DFT results

Calculations on MnN4H8Cl2 in C2/m with r²SCAN + SOC yield an orbital moment of Mn with magnetisation in the [−0.01 1 −0.28] direction of 0.003 Bohr magnetons and an orbital moment of Mn with magnetisation in the [0.17 0.07 1] direction of 0.003 Bohr magnetons.
With DFT-r2SCAN, we obtain for Ir-193 Mossbauer data on Ni2RuIrAl4 in R-3m an electric quadrupole splitting at the iridium nucleus of 0.43 mm/s, an iridium electric field gradient (Vzz) of 2.76 ×10²¹ V/m² and a quadrupole asymmetry parameter for iridium of 0.00.
Calculations on Au-197 Mossbauer data on LaYAgAu in Amm2 with DFT-r2SCAN yield an electric quadrupole splitting at the gold nucleus of -2.01 mm/s, a gold electric field gradient (Vzz) of -18.5 ×10²¹ V/m² and a quadrupole asymmetry parameter for gold of 0.39.
With HSE06 + SOC, we obtain for n-type carriers in Hf2Ru3Sb2 in R3m a thermopower S with 1e+18 carriers/cm³ at 300 K of -756 μV/K, a thermopower S with 1e+19 carriers/cm³ at 300 K of -558 μV/K, a thermopower S with 1e+20 carriers/cm³ at 300 K of -363 μV/K and a thermopower S with 1e+21 carriers/cm³ at 300 K of -188 μV/K.
With r²SCAN+rVV10, we obtain for Au(AsF6)F in P2_1/c a gold electric field gradient (Vzz) of -20.9 ×10²¹ V/m², a quadrupole asymmetry parameter for gold of 0.47, an absolute value of the nuclear quadrupole coupling constant of gold of 276 MHz and a highest nuclear quadrupole resonance frequency of gold of 143 MHz.
With r²SCAN + SOC, we obtain for Mg2Co2P in P4/mbm a mL(Co) with spins along the c direction of 0.029 Bohr magnetons and a P orbital moment for magnetization along the a axis of 0.003 Bohr magnetons.
Calculations on CsHgF6 in C2/m with DFT-r2SCAN yield a mercury electric field gradient (Vzz) of 27.0 ×10²¹ V/m² and a quadrupole asymmetry parameter for mercury of 0.01.
With r²SCAN shifted to the HSE06 gap, we obtain for BaRuPoO6 in P312 an index of refraction at 589 nm of 1.88.
Calculations on Ba4RhS in C2/m with r²SCAN+rVV10 yield a net spin moment of 0.0 μB/atom.
With DFT-r2SCAN, we obtain for Sc12Co6Al in Im-3 a mean spins by Hirshfeld partitioning (Co) of 0.72 μB.
With DD-RSH-CAM, we obtain for an oxygen monovacancy in AgSO3F (silver(I) fluorosulfate) in P2_1 (crystallographic site 2a located at 0.22, 0.62, 0.89) (remark: further charges may be stable) a transition level (2+/0) above Ev of 2.22 eV and a transition level (2+/0) below Ec of 5.16 eV.
With DFT-r2SCAN, we obtain for amorphous Ge25As7Te68 (remark: a learned potential made the glass) a static dielectric constant of 22.468.
Calculations on an arsenic interstitial in Sr3Al2As4 in C2/c with r²SCAN+rVV10 with HSE06 band edges yield an acceptor level (0/1-) above Ev of 0.74 eV and an acceptor level (0/1-) below Ec of 1.03 eV.
Calculations on Ti on Zr's site in ZrTiO4 in P2/c (in the growth that favours it most) with r²SCAN with HSE06 band edges yield a defect formation energy of the 0 charge state for EF at the valence band edge of 0.97 eV.
With DFT-r2SCAN, we obtain for KLuP2O7 (potassium lutetium diphosphate) in P2_1/c (calculated at 300 K) an intragrain lattice thermal conductivity along a for a grain size of 100 nm of 0.75 W m-1 K-1.
Calculations on Rb2PtS2(011) [Immm] covered by GeSb2Te4(0001) [R-3m] with r²SCAN+rVV10 with HSE06 band edges (remark: this method missed its lab check) yield an Ev(GeSb2Te4) - Ev(Rb2PtS2) of 0.20 eV and an Ec(GeSb2Te4) - Ec(Rb2PtS2) of -2.09 eV.
With DFT-r2SCAN, we obtain for Cs3LiCd2F9 in P-3m1 a Curie point of 84 K.
With DFT-r2SCAN, we obtain for Pt3AuB in R-3m a platinum electric field gradient (Vzz) of -5.77 ×10²¹ V/m², a quadrupole asymmetry parameter for platinum of 0.54, a gold electric field gradient (Vzz) of 14.1 ×10²¹ V/m², a quadrupole asymmetry parameter for gold of 0.00, an absolute value of the nuclear quadrupole coupling constant of gold of 186 MHz and a highest nuclear quadrupole resonance frequency of gold of 93.2 MHz.
With r²SCAN+rVV10, we obtain for Ca3Cu2 in Cmc2_1 a lowest-energy plasmon of 8.75 eV.
Calculations on BaMg2As2(10-11) [P-3m1] covered by PbSe(100) [Fm-3m] with r²SCAN+rVV10 with HSE06 band edges (remark: this method missed its lab check) yield an Ec(PbSe) - Ec(BaMg2As2) of -1.12 eV.
Calculations on Fm-3m Pt(111) on P3121 GeO2(10-11) with r²SCAN+rVV10 (remark: this method failed a lab check: work of separation) yield a work per unit area to separate the interface into two free surfaces of 1.44 J/m^2.
With DFT-r2SCAN, we obtain for NiAs2O in C2/m a ρλ along the worst axis of 75.8 ×10⁻¹⁶ Ω m² and a transport spin polarisation of 96 %.
Calculations on Rh3IrPt4 in C2/m with DFT-r2SCAN yield an iridium electric field gradient (Vzz) of 1.11 ×10²¹ V/m², a quadrupole asymmetry parameter for iridium of 0.56, an absolute value of the nuclear quadrupole coupling constant of iridium of 22.0 MHz and a highest nuclear quadrupole resonance frequency of iridium of 11.5 MHz.
Calculations on Th2Fe17H3 in R-3m with r²SCAN + SOC yield a mL(Th) with spins along the c direction of -0.067 Bohr magnetons and a Th orbital moment for magnetization along the a axis of -0.073 Bohr magnetons.